Simulation summary

Co6 Hf1 Si6 Zr2 (I4/mmm) was studied in vdW-DF-cx, where its density of states within about 0.4 eV of the Fermi energy equals 0.581 states/eV per atom.
Ti2InN MAX phase was studied in GGA-PBEsol, where its density of states within about 0.4 eV of the Fermi energy equals 0.528 states/eV per atom.
Within LDA, O_N (site 2 of 2) in C1 N2 Ta2 W1 (P1) (substitution level 1/12) is found to have a density of states within about 0.4 eV of the Fermi energy of 0.212 states/eV per atom.
Co_Ni in Hf3 Ni1 Si3 (C2/m) (substitution level 1/6) was studied in r²SCAN, where its density of states within about 0.4 eV of the Fermi energy equals 0.430 states/eV per atom.
Ba6 F1 O5 (C2/m) was studied in HISS, where its density of states within about 0.4 eV of the Fermi energy equals 0.166 states/eV per atom.
Y8Zn2In (C2/m) was studied in HSE, where its density of states within about 0.4 eV of the Fermi energy equals 0.673 states/eV per atom.
H_i (q = 0) in Ag1 Zr5 (P4/mmm) (24-atom supercell) was studied in LDA, where its density of states within about 0.4 eV of the Fermi energy equals 1.073 states/eV per atom.
Mo1 S4 Zr1 (P-3m1) was studied in LDA, where its density of states within about 0.4 eV of the Fermi energy equals 0.240 states/eV per atom.